- hydrogen-terminated silicon (100)-(2×1) with singly capped dimer atoms, modified by adding 2.5 × 10¹⁴ cm⁻² of HCl, recoil ejection of SiHCl2 from the surface, single trajectory, recoil energy 4.356 eV, whole SiHCl2 group kicked along the outward surface normal, 1 Si–Si bond to the surface, group's Si atom 1.08 Å below the topmost atom, 1.18 nm² cell, 0 K: r2SCAN molecular dynamics sum of the sphere-projected local magnetic moments on the SiHCl2 at 18.39 fs 0.00 μB, sum of the sphere-projected local magnetic moments on the SiHCl2 at 38.19 fs 0.00 μB, sum of the sphere-projected local magnetic moments on the SiHCl2 at 62.39 fs 0.00 μB, sum of the sphere-projected local magnetic moments on the SiHCl2 at 95.39 fs 0.00 μB, sum of the sphere-projected local magnetic moments on the SiHCl2 at 152.59 fs 0.38 μB